First-principles data

| crystal | symmetry | case | method | remark | formation energy with Fermi level in mid gap [eV] | most stable charge with Fermi level in mid gap [e] |
|---|---|---|---|---|---|---|
| hafnium zirconate | P2₁ | Mg dopant on a Zr site (Mg_Zr), an ordered alloy, with the pure elements as reservoirs | rev-vdW-DF2 with HSE06 band edges | not checked against measurements | 3.67 | -2 |
| Al₇N₈Sc | Cm | Mg interstitial (Mgᵢ), an ordered alloy, with the pure elements as reservoirs | rev-vdW-DF2 with HSE06 band edges | a lower state may be missing; not checked against measurements | 3.07 | 2 |